## cubic Cu2CoO4 (Fd-3m, cubic)
r2SCAN+U results
largest local moment: 2.29 Bohr magnetons
μ0M: 0.16 T
Fermi-level spin polarization magnitude: 13 %
E(lowest non-FM order) − E(FM): -108 meV per magnetic atom

## Mg2CoCr3S8 (R-3m)
r2SCAN meta-GGA results
largest local moment: 2.76 Bohr magnetons
μ0M: 0.00 T
E(lowest non-FM order) − E(FM): -4 meV per magnetic atom

## tetragonal MnIr4 (I4/m, tetragonal)
DFT (PBEsol) results
largest local moment: 2.41 Bohr magnetons
μ0M: 0.00 T
Fermi-level spin polarization magnitude: 0.00 %
E(lowest non-FM order) − E(FM): -103 meV per magnetic atom

## Mn3CoRh2As3 (Amm2)
r2SCAN meta-GGA results
largest local moment: 3.91 Bohr magnetons
μ0M: 0.93 T
Fermi-level spin polarization magnitude: 5 %
E(lowest non-FM order) − E(FM): 10 meV per magnetic atom

## tetragonal Ti6Ga2N (P4/mmm, tetragonal)
r2SCAN meta-GGA results
largest local moment: 0.67 Bohr magnetons
μ0M: 0.00 T
Fermi-level spin polarization magnitude: 0.00 %
E(lowest non-FM order) − E(FM): -12 meV per magnetic atom

## half-Heusler TiNiSb
r2SCAN meta-GGA results
largest local moment: 0.46 Bohr magnetons
μ0M: 0.00 T
Fermi-level spin polarization magnitude: 0.00 %
E(lowest non-FM order) − E(FM): -9 meV per magnetic atom

## Cu3SiO4 (I-42m)
r2SCAN+U results
largest local moment: 0.55 Bohr magnetons
μ0M: 0.00 T
E(lowest non-FM order) − E(FM): -3.8 meV per magnetic atom

## Ba3Mn2RuO9 (R3m)
r2SCAN+U results
largest local moment: 2.57 Bohr magnetons
μ0M: 0.00 T

## rhombohedral NbNi (R-3m, rhombohedral)
r2SCAN meta-GGA results
remark: the magnetic order is undecided
largest local moment: 0.56 Bohr magnetons
μ0M: 0.11 T
Fermi-level spin polarization magnitude: 5 %
E(lowest non-FM order) − E(FM): 0.0 meV per magnetic atom

## rhombohedral V3Ru4Si (R-3m, rhombohedral)
r2SCAN meta-GGA results
largest local moment: 0.91 Bohr magnetons
μ0M: 0.19 T
Fermi-level spin polarization magnitude: 56 %
E(lowest non-FM order) − E(FM): 12 meV per magnetic atom

## tetragonal Mn2RhPb (I-4m2, tetragonal)
r2SCAN meta-GGA results
largest local moment: 4.00 Bohr magnetons
μ0M: 0.00 T
Fermi-level spin polarization magnitude: 0.00 %
E(lowest non-FM order) − E(FM): -143 meV per magnetic atom

## tetragonal Mn5CuGa4 (P4/mmm, tetragonal)
r2SCAN meta-GGA results
largest local moment: 3.73 Bohr magnetons
μ0M: 0.35 T
Fermi-level spin polarization magnitude: 12 %
E(lowest non-FM order) − E(FM): -56 meV per magnetic atom

## GaRuO4 (P2/c)
r2SCAN meta-GGA results
largest local moment: 1.41 Bohr magnetons
μ0M: 0.00 T
E(lowest non-FM order) − E(FM): -58 meV per magnetic atom

## triclinic Ca4NiCo3Si8O24 (P1, triclinic)
r2SCAN meta-GGA results
largest local moment: 2.59 Bohr magnetons
μ0M: 0.00 T
E(lowest non-FM order) − E(FM): -3 meV per magnetic atom

## C15 GdNi2
r2SCAN meta-GGA results
largest local moment: 7.13 Bohr magnetons
μ0M: 1.80 T
Fermi-level spin polarization magnitude: 19 %
E(lowest non-FM order) − E(FM): 8 meV per magnetic atom
experiment: saturation magnetisation = 1.696 T (MgCu2 type, 0 K)

## orthorhombic Ti2VO4 (Fdd2, orthorhombic)
r2SCANh results
largest local moment: 1.96 Bohr magnetons
μ0M: 0.16 T
E(lowest non-FM order) − E(FM): 3 meV per magnetic atom